## Pb$_3$Sb$_3$O$_{11}$ (space group Pn$\bar{3}$)
r²SCAN results
atomic volume: 13.5 Å³ per atom

## Hf$_2$CuSi$_2$PSe (space group P4/nmm)
r2SCAN+rVV10 results
E$_{form}$: -0.90 eV/atom

## intermetallic SrRuSn$_4$ (001) surface (space group I4/mcm)
r²SCAN results
WF: 1.57 eV

## AlN (space group F-43m)
the study of doping limits (r2SCAN, against HSE06's band edges) results
p-type doping limit relative to the valence band maximum: 0.44 eV
n-type doping limit below the conduction band minimum: -1.59 eV

## Ag$_2$Sc$_2$SF$_6$ (space group Fd$\bar{3}$m)
HSE06 results
theoretical minimum vertical gap between the valence and conduction bands: 3.36 eV
theoretical band gap including spin-orbit coupling: 3.27 eV

## Cu2Ga2Al4TeS9 (space group P1)
HSE06 results
theoretical minimum vertical gap between the valence and conduction bands: 2.94 eV
theoretical band gap including spin-orbit coupling: 2.93 eV

## intermetallic ZrAu (space group P4mm)
r²SCAN results
shear elastic modulus: 40 GPa
E: 109 GPa

## TaRh2B2 (space group P3121)
r²SCAN results
theoretical density: 11.07 g/cm^3
signed distance to the hull of all other phases (positive above): 282 meV atom⁻¹
E$_{coh}$ per atom: 6.58 eV/atom
electronic density of states at the Fermi level N(E$_F$): 0.45 per eV per atom

## Sc$_7$ZrV$_7$O$_{29}$(CO$_3$) (space group Cm)
HSE06 results
E$_{form}$: -2.91 eV/atom

## Nb$_2$Te$_3$SeI$_4$ (space group P1), H$_{i}$
the study of a defect (r2SCAN+rVV10, against HSE06's band edges) results
defect formation enthalpy at mid-gap E$_F$ under the growth conditions most favourable to the defect: 1.81 eV
formation energy of H_i⁺ at the VBM: 1.21 eV

## intermetallic Ti$_5$Ru$_8$Sn$_3$ (100) surface (space group Pm$\bar{3}$m)
r2SCAN+rVV10 results
surface formation energy: 2.96 J/m2

## cobalt nickel nitride (CoNi$_6$N) (space group R$\bar{3}$), (01$\bar{1}$2) face
r²SCAN results
surface formation energy: 2.19 J/m2

## MgZn$_2$TeSe$_2$ (space group P2$_1$)
r2SCAN+rVV10 results
theoretical VBM–CBM gap: 2.31 eV

## tellurium chloride pentafluoride (101) surface (space group P1)
r2SCAN+rVV10 results
surface formation energy: 0.13 J/m2

## magnesium manganese molybdenum oxide (MgMn$_3$Mo$_4$O$_{16}$) (space group C2/m)
r2SCAN+U results
atomic volume: 13.9 Å³ per atom

## Ni5Te3 (space group Pmmn), (001) surface, no spin
r²SCAN results
surface formation energy: 0.41 J/m2